Computed values

## monoclinic hafnium dioxide in P2$_1$/c, No. 14, $\mathrm{N_{O}}$–$\mathrm{Ta_{Hf}}$ center, charge +1, spin 1/2, on the O site with 3 Hf at a mean 2.08 Å, about C1 symmetry, nucleus: Ta with 6 O at 1.94 to 2.17 Å and 1 N at 2.02 Å, part of the defect, 2.02 Å from the atom with the most spin
PBEsol on HSE06 geometries results
remark: this charge is never the stable one
net spin on the atom (in its Voronoi cell): -0.010 electrons

## 4H-carborundum in P6$_3$mc, No. 186, $\mathrm{Al_{Si}}$–$\mathrm{Cl_{C}}$ center, 4H polytype, charge -1, spin 1/2, on the hexagonal site of C and the quasi-cubic site of Si, about C1 symmetry, nucleus: Si with 4 C at 1.88 to 1.90 Å and 1 Si at 2.63 Å, 2.63 Å from the atom with the most spin
PBEsol on HSE06 geometries results
net spin on the atom (in its Voronoi cell): 0.052 electrons